DFT results

With WC, we obtain for PdPt3Zn4 [P4/mmm, tetragonal] (in the PdAu3Zn4 lattice) an average DOS within approximately ±0.2 eV of the Fermi level of 0.429 states/eV per atom. Calculations on RuB [P-6m2] with optB88-vdW yield an average DOS within approximately ±0.2 eV of the Fermi level of 0.291 states/eV per atom and a mean Fermi velocity ⟨vF⟩ of 6.370 10⁵ m/s. Calculations on CaAgYZn [P4mm, tetragonal] with SOGGA (remark: doubtful) yield an average DOS within approximately ±0.2 eV of the Fermi level of 0.596 states/eV per atom. With PBEsol, we obtain for SrLa2Se3 [P-3m1] an average DOS within approximately ±0.2 eV of the Fermi level of 0.446 states/eV per atom, a Hill shear modulus of 33.69 GPa, a modulus of elasticity (Hill average) of 85.89 GPa, a C11 of 106.0 GPa, a C12 of 34.87 GPa and a C13 of 49.63 GPa. Calculations on AgSb [P21/m] with HISS yield an average DOS within approximately ±0.2 eV of the Fermi level of 0.323 states/eV per atom and a mean Fermi velocity ⟨vF⟩ of 10.54 10⁵ m/s. With WC, we obtain for NiIn2 [Fm-3m, cubic] (+2% (001) biaxial strain) an average DOS within approximately ±0.2 eV of the Fermi level of 0.465 states/eV per atom, a mean Fermi velocity ⟨vF⟩ of 9.190 10⁵ m/s, a ΔE vs. the undeformed cell of 7.987 meV atom⁻¹ and an avg. in-plane stress (+ = tension) of 3.175 GPa. Calculations on CuAuSn [F-43m, cubic] with r²SCAN yield an average DOS within approximately ±0.2 eV of the Fermi level of 0.326 states/eV per atom, a mean Fermi velocity ⟨vF⟩ of 12.65 10⁵ m/s, a Hill shear modulus of 18.06 GPa, a modulus of elasticity (Hill average) of 51.10 GPa, a C11 of 121.1 GPa and a C12 of 89.32 GPa. With optB88-vdW, we obtain for RuAgGaAl [F-43m, cubic] an average DOS within approximately ±0.2 eV of the Fermi level of 0.515 states/eV per atom and a mean Fermi velocity ⟨vF⟩ of 6.066 10⁵ m/s. With PBEsol, we obtain for SrPdP [I41md, tetragonal] (-0.5% strain applied along the [100] axis) an average DOS within approximately ±0.2 eV of the Fermi level of 0.426 states/eV per atom, a ΔE vs. the undeformed cell of 0.162 meV atom⁻¹ and a tension-positive uniaxial stress of -0.472 GPa. With r²SCAN, we obtain for MoWAl [Fmm2, orthorhombic] (in the TiWAl lattice) an average DOS within approximately ±0.2 eV of the Fermi level of 0.707 states/eV per atom. With PBEsol, we obtain for Pd3In2 [I4/mmm, tetragonal] an average DOS within approximately ±0.2 eV of the Fermi level of 0.342 states/eV per atom, a Hill shear modulus of 24.57 GPa, a modulus of elasticity (Hill average) of 69.82 GPa, a C11 of 153.2 GPa, a C12 of 152.6 GPa and a C13 of 127.8 GPa. Calculations on L10 AuCu [P4/mmm, tetragonal] ([100] axis strained by +2%, remaining dimensions unchanged) with LDA yield an average DOS within approximately ±0.2 eV of the Fermi level of 0.262 states/eV per atom and a mean Fermi velocity ⟨vF⟩ of 11.20 10⁵ m/s.